First-principles data

compound	symmetry	method	formation energy [eV atom⁻¹]
NaLiSiF₆	P312	r2SCANh	-3.41
defect chalcopyrite Hg₂SnSe₄	-	HSE06	-0.35
Li₄NiFe₃O₈	P2/m	r2SCAN	-1.79
Pb₂MnO₂(AsO₄)	P2₁/m	r2SCAN+rVV10	-1.61